First-principles data

Calculations on NbMoB2 in Amm2 with MACE-MPA-0 (machine-learned potential) yield a V/N of 11.0 Å3/atom.